Calculated properties

[HISS+SOC] CaUO4 [No. 166] (remark: doubtful): hole mass (harmonic mean over directions) = 2.211 m_e
[r2SCAN] ordered InP0.6As0.4 [No. 5]: hole mass (harmonic mean over directions) = 0.113 m_e
[PBEsol] BaAs [No. 189] (remark: doubtful: the gap is so narrow that the bands may be inverted): hole mass (harmonic mean over directions) = 0.650 m_e
[EV93] AuGaS2 [No. 9]: hole mass (harmonic mean over directions) = 0.502 m_e
[r2SCAN+D3(BJ)-ATM] Cs2SrSn2Se4 [No. 12]: hole mass (harmonic mean over directions) = 0.607 m_e
[rev-vdW-DF2] ordered WSe0.5Te1.5 [No. 10], nanosheet, 4 layers: hole mass (harmonic mean over directions) = 1.381 m_e
[PBEsol] CdBeHg2Te4 [No. 121]: hole mass (harmonic mean over directions) = 0.089 m_e, shear modulus (Hill average) = 18.25 GPa, Young's modulus (Hill average) = 48.35 GPa, elastic constant C11 = 62.21 GPa, elastic constant C12 = 38.61 GPa, elastic constant C13 = 38.17 GPa
[PBEsol] MgPdO3 [No. 148]: hole mass (harmonic mean over directions) = 2.975 m_e, shear modulus (Hill average) = 74.86 GPa, Young's modulus (Hill average) = 195.8 GPa, elastic constant C11 = 286.6 GPa, elastic constant C12 = 134.1 GPa, elastic constant C13 = 119.8 GPa
[r2SCAN] MgBeSnPbAs4 [No. 82]: hole mass (harmonic mean over directions) = 0.128 m_e, shear modulus (Hill average) = 30.16 GPa, Young's modulus (Hill average) = 76.88 GPa, elastic constant C11 = 80.53 GPa, elastic constant C12 = 44.77 GPa, elastic constant C13 = 42.63 GPa
[PBEsol] Y2InGaAl3N7 [No. 8] (remark: doubtful): hole mass (harmonic mean over directions) = 2.064 m_e
[BEEF-vdW] Sr2Ag2TeSBr2 [No. 74]: hole mass (harmonic mean over directions) = 0.665 m_e
[HISS] Cs3VO2S2 [No. 44] (remark: doubtful): hole mass (harmonic mean over directions) = 1.950 m_e
[LAK] PbSn2S2Se [No. 36]: hole mass (harmonic mean over directions) = 0.379 m_e
[BEEF-vdW] NiPt3O8 [P-3m1] (remark: doubtful: it relaxed to a cell whose proportions differ from the given one's by over 8%): hole mass (harmonic mean over directions) = 2.912 m_e, highest zone-centre vibration of the computed cell = 574.6 cm⁻¹, energy of mixing from NiO2 and PtO2 in the P-3m1 structure = 11.60 meV/atom
[r2SCAN+rVV10] Mg2VI6 [No. 12]: hole mass (harmonic mean over directions) = 2.820 m_e, largest spin moment on one atom = 2.789 μB
[LDA+U+SOC] Mn2NiO8 [No. 147] (remark: doubtful): hole mass (harmonic mean over directions) = 1.995 m_e